Calculated properties

At the ωB97X-D3(BJ) level, gaseous [(LiCl)2]⁻ (doublet, rearranged, anion of: lithium chloride dimer) (remark: the ion is at best metastable) shows a lowest integrated spin density on a single Cl atom (Hirshfeld partitioning) of 0.00 and a maximum Hirshfeld atomic spin population for Cl of 0.02.
According to ωB97X-D3(BJ), gaseous Ta(SiMe3)Cl4⁻ (doublet, anion of: tetrachloro(trimethylsilyl)tantalum) has a lowest integrated spin density on a single Cl atom (Hirshfeld partitioning) of 0.00 and a maximum Hirshfeld atomic spin population for Cl of 0.08.
According to ωB97X-D3(BJ), gaseous TaHCl4⁺ (doublet, cation of: tetrachlorohydridotantalum) has a lowest integrated spin density on a single Cl atom (Hirshfeld partitioning) of 0.02 and a maximum Hirshfeld atomic spin population for Cl of 0.06.
According to ωB97X-D3(BJ), gaseous Ge(CH2Ph)Cl3⁺ (doublet, cation of: (benzyl)trichlorogermane) has a lowest integrated spin density on a single Cl atom (Hirshfeld partitioning) of 0.01 and a maximum Hirshfeld atomic spin population for Cl of 0.02.